formula; space group; case; theory; remark; result
AgIn4; I4/m; (110) surface, 9.8 Å film; HSE06 hybrid DFT; -; calculated bandgap 0.0 eV
ordered Mg0.2Cd0.6Zn0.2S0.6Se0.4; Cm; -; DFT (PBEsol); -; Cd4ZnS3Se2–Mg4ZnS3Se2 mixing energy (Cm endmembers as reference) 7.590 meV/atom
Mg2Pb4S3Se3; P1; Sb substituting for S (site 2 of 3), 1 in 6; AM05; doubtful: it includes the strain energy of another functional's geometry; ΔE_sub 2.0 eV
Na2TiO3; C2/c; (001) surface, 7.5 Å film; HSE06 hybrid DFT; -; calculated minimum direct band gap 4.877 eV
Cd2HgTe3; Pmn21; -; HISS; -; calculated minimum direct band gap 1.157 eV
Ti2TaMo6; C2/m; -; r2SCAN meta-GGA; -; "unit cell dimension a 7.813 Å; lattice constant b 13.28 Å; lattice constant c 2.768 Å"
Na6TeSeH2; Fm-3m; -; MACE-MPA-0 (machine-learned potential); -; "transverse elastic wave velocity in the polycrystal 2.588 km/s; elastic Debye temperature θD 311.6 K"
vanadium(III) oxyfluoride (VOF); P41212; (001) surface, 9.1-Å-thick slab; r2SCAN+D3(BJ)-ATM; -; calculated bandgap 0.3 eV